First-principles data

Mg2Sn (P-62m, #189), v_Mg[0] (next to 6 Mg and 6 Sn), periodic cell with 36 atoms | LDA | density of states within about 0.4 eV of the Fermi energy: 0.440 states/eV per atom
HfSi2Ti (Pmc21, #26), (010) facet, 5.1 Å slab | LDA | vacuum work function: 4.08 eV
AlGa3InSb5 (Pm, #6) | B3LYP (remark: doubtful: it includes the strain energy of another functional's geometry) | formation energy referenced to the R3m phases of InGa4Sb5 and InAl4Sb5: -0.273 meV atom⁻¹
AlGaSe3 (Cc, #9), (010) facet, 6.8 Å slab | GGA-PBE | conduction band minimum below the vacuum level: 4.15 eV
CoNiSi2 (Pmc21, #26), (110) facet, 8.2 Å slab | GGA-PBEsol | specific surface energy: 2.04 J m⁻²
Al3NiPt (P3m1, #156) | GGA-PBE | unit cell dimension a: 4.149 Å | length of lattice vector c: 5.093 Å | mass density: 7.320 g/cc | ⟨dNN⟩: 2.491 Å | closest atom–atom distance: 2.463 Å
MnNi (R-3m, #166), (10-10) facet, 4.9 Å slab | r²SCAN (remark: doubtful) | density of states within about 0.2 eV of the Fermi energy: 1.662 states/eV per atom
Hf2CrN3 (P-3m1), (10-10) surface, 8.2 Å film | GGA-PBE | specific surface energy: 2.44 J m⁻²
AlGaP2 (P-4m2, #115), (100) facet, 17.3 Å slab | LDA | ionization potential (IP): 5.63 eV
MoSSe (P3m1, #156), free-standing 2D crystal, 1 layer thick | r²SCAN+D3(BJ) | energy of cleavage: 0.45 J m⁻²
CuSn4 (Ccce, #68) | GGA-PBEsol | atomic volume: 23.3 A^3/atom
BiSbSeTe2 (R3m), sheet, 3 layers | r²SCAN+D3(BJ) (remark: doubtful) | conduction band minimum below the vacuum level: 5.38 eV